DFT results

GaN, N-Al pair (N(i)–Al(Ga)), charge +1, spin 1, about Cs symmetry, nucleus: Ga with 4 N at 1.92 to 1.95 Å, 5.44 Å from the atom with the most spin, mean of 2 alike
functional: r2SCAN on HSE06 geometries
quadrupole coupling eQVzz/h of ⁶⁹Ga: -6.58 MHz
net spin on the atom (in its Voronoi cell): 0.004 electrons

β-Ga2O3, substitutional Zn impurity at the Ga site (Zn(Ga)), charge +1, spin 1, on the Ga site with 4 O at a mean 1.84 Å, about Cs symmetry, nucleus: Ga with 6 O at 1.92 to 2.06 Å, 2.04 Å from the atom with the most spin, mean of 2 alike
functional: r2SCAN on HSE06 geometries
remark: the sign means little, as η is near 1
quadrupole coupling eQVzz/h of ⁶⁹Ga: 10.8 MHz

InGaZnO4 in P2/m, #10, O-Ga pair (O(i)–Ga(Zn)), Ga and Zn ordered in rows, charge 0, spin 1/2, about C1 symmetry, nucleus: Ga with 5 O at 1.81 to 2.18 Å, 1.81 Å from the atom with the most spin
functional: DD-PBE0 on HSE06 geometries
remark: this charge is never the stable one
quadrupole coupling eQVzz/h of ⁶⁹Ga: -41.9 MHz
net spin on the atom (in its Voronoi cell): -0.007 electrons